Calculated properties

r²SCAN run on zinc-blende carborundum, As_i, +1 charge state with 2 unpaired e⁻ finished: d(As–Si) for the 3 closest Si atoms = 2.21 angstrom, force constant k of the As–Si stretch (3 nearest Si atoms) = 14.2 eV/Å², distance between As and its 4th closest Si neighbour = 2.23 angstrom, As–Si stretching force constant for the 4th nearest Si atom = 13.0 eV/Å²